B2NP (space group Pmn21) | DFT-PBEsol | maximum first-shell P–neighbour separation r_max: 1.965 Å
PS (space group C2/c), at 1 GPa | HSE06+D3 | maximum first-shell P–neighbour separation r_max: 2.331 Å | relative volume change: -9.741 %
ordered ZnSiP0.5As1.5 (space group C2), +3% biaxial strain in the (001) plane | DFT-r2SCAN | maximum first-shell P–neighbour separation r_max: 2.398 Å | out-of-plane strain normal to (001): -1.939 %
ordered Ta0.5Nb0.5As0.5P0.5 (space group Pc), +0.5% biaxial strain in the (010) plane | DFT-r2SCAN | maximum first-shell P–neighbour separation r_max: 2.617 Å | out-of-plane strain normal to (010): -0.212 %
AuPS2 (space group Pm), -1% biaxial strain in the (100) plane | HSE06+D3 | maximum first-shell P–neighbour separation r_max: 2.267 Å | out-of-plane strain normal to (100): 0.685 %
Rb2PdAsP (space group P21/m), +2.4% biaxial strain in the (001) plane | DFT-r2SCAN | maximum first-shell P–neighbour separation r_max: 2.404 Å | out-of-plane strain normal to (001): -2.821 %
P (space group P2/m), -0.5% uniaxial strain along [010] | r²SCAN+D3(BJ) | maximum first-shell P–neighbour separation r_max: 2.249 Å | strain averaged over the two transverse directions: 0.199 %
Al2Ga2N3P (space group Cmm2), +1.5% biaxial strain in the (001) plane | DFT-r2SCAN | maximum first-shell P–neighbour separation r_max: 2.233 Å | out-of-plane strain normal to (001): -1.593 %
Na2KPOS3 (space group Cm), at 1.5 GPa | DFT-r2SCAN | maximum first-shell P–neighbour separation r_max: 1.531 Å | relative volume change: -5.592 %
ordered In0.25Ga0.75P0.5Sb0.5 (space group Pm), -1.5% uniaxial strain along [100] | DFT-r2SCAN | maximum first-shell P–neighbour separation r_max: 2.518 Å | strain averaged over the two transverse directions: 0.254 %
YPSe4 (space group P-1), at 1 GPa | HSE06+D3 | maximum first-shell P–neighbour separation r_max: 2.217 Å | relative volume change: -5.693 %
Al2InNP2 (space group Imm2) | DFT-r2SCAN | maximum first-shell P–neighbour separation r_max: 2.532 Å